[r2SCAN+rVV10] amorphous SiN:H containing 20 at.% hydrogen (modeled as Si₄₄N₆₂H₂₆), reaction Si-N + CH3OH → Si-OCH3 + H-N of one molecule with one Si-N bond, at one 1.76 Å bond picked as typical, with the attacked Si bonded to 4 N, and the leaving N to 1 H and 2 Si at angles of 103° and 121° to the bond, with the molecule beside it, before it reacts (remark: the glass is a bond-switching model; other bonds change too): Bader effective charge of the Si being attacked = 3.08 e, q_Bader(leaving N) = -1.91 e, q_Bader(O of the molecule) = -1.38 e, Bader charge on the transferred H atom = 0.66 e
[ωB97M-V//ωB97X-D3(BJ)] gas-phase dissociation BCl2(NHtBu)⁺ → BCl2⁺ + NHtBu (remark: not checked against measurements): reaction energy for dissociation at 0 K = 3.52 eV
[rev-vdW-DF2 on r2SCAN+rVV10 geometries] amorphous Si2N2O, one Ar atom, at one cell's bottleneck, in a ring of 6 Si, 5 N and 1 O atoms, centred 1.56 Å from the nearest atom of the undisturbed glass, closest contact Ar to O 2.23 Å (remark: not checked against measurements; a learned potential made the glass): E_TS − E_gas for permeation (TS: highest point of the easiest path through the glass, gas: free-gas reference state) = 5.99 eV
[r2SCAN ΔSCF on r2SCAN+rVV10 geometries] SiO₂ (amorphous, 4.1 surface OH per nm²), Ru atom (in a molecule with no bond to the surface; bonded to 10 C) of intact adsorbed (2,4-dimethylpentadienyl)(ethylcyclopentadienyl)ruthenium, surface coverage 0.69 nm⁻² (remark: its lab check passed, but had no case like this; one small patch, and a learned potential made the glass; the surface is metastable, as it has a lower form; its calibration, in a metal, may not carry over; less sure for a transition metal in a compound): E_B(Ru 3d5/2) (adsorbate-free surface E_vac = 0, calibrated to one experimental line) = 285.87 eV